Simulation summary

r2SCAN+rVV10 gives TiO2-terminated tetragonal SrTiO3 (001), bare before modification, with 0.8 O/nm² substituted by 2 Cl each (1.21 nm^2 surface supercell) a back bonds broken per computational cell of 0.